Computed values

At the HSE06-D3(BJ)//r2SCAN+rVV10 level, the etch step (*O)SiF2(CH3) + H2O(g) → *OH + SiF2(CH3)(OH)(g) (H2O breaking the last Si-O back bond) on α-cristobalite SiO2(101) at a single-silanol coverage of 4.9 groups/nm² (supercell cross-section 1.63 nm²) shows a vacuum-aligned lowest unoccupied level of the product slab, free of gaseous products of -1.45 eV. According to HSE06-D3(BJ)//r2SCAN+rVV10, the reaction Si-H* + B(OEt)3 → Si-B(OEt)2* + EtOH (ligand exchange on a hydrogen-ended surface) on Si(100)-(2×1), with one H on each dimer atom (1.18 nm² cell) (remark: its k-points omit Γ, so the gap may be too wide) has a lowest unoccupied energy level of the product slab with respect to vacuum, without any gaseous by-product of -2.85 eV.